Computed values

## AuCu2Ag (P4/mmm, tetragonal)
AM05 results
density of states within about 0.4 eV of the Fermi energy: 0.289 states/eV per atom

## ScFeAl5 (P4/mmm), Os substituting for Fe, 1 in 4
hybrid DFT (HSE06) results
density of states within about 0.4 eV of the Fermi energy: 0.285 states/eV per atom

## Mg4Zn3 (P6/mmm, hexagonal), Cd replacing Mg (Cd_Mg) (14-fold site), 1 in 24
DFT (PBEsol) results
density of states within about 0.4 eV of the Fermi energy: 0.318 states/eV per atom

## Rb4PtAs2 (R-3m, rhombohedral), Te replacing As (Te_As), 1 in 8
TM results
density of states within about 0.4 eV of the Fermi energy: 0.673 states/eV per atom

## ScZnIn (P31m), Ag substituting for Zn (next to 3 In and 6 Sc), 1 in 9
HSE12 results
density of states within about 0.4 eV of the Fermi energy: 0.457 states/eV per atom

## Sc3Ir2CoSn3 (P-62m), neutral Sc vacancy, 27-atom cell
HSE12s results
density of states within about 0.4 eV of the Fermi energy: 0.339 states/eV per atom
DOS spin polarization near E_F: -0.83 %
total magnetic moment per cell: 5.365 μ_B
largest atomic spin magnetic moment: 1.919 μ_B

## Pd13Te3 (Fd-3m, cubic)
r²SCAN+SOC results
density of states within about 0.4 eV of the Fermi energy: 0.554 states/eV per atom

## Pt2PdAl (Fmmm, orthorhombic), Ge replacing Al (Ge_Al), 1 in 8
r²SCAN+SOC results
density of states within about 0.4 eV of the Fermi energy: 0.526 states/eV per atom